1. brownmillerite-type dicalcium aluminate, 8 GPa: HSE06 hybrid DFT longest O–neighbour distance in the first coordination sphere 1.864 Å, volumetric strain -4.582 %
2. trigonal K<sub>3</sub>ClBr<sub>2</sub> in P-3m1: evGW0@r2SCAN calculated bandgap 7.77 eV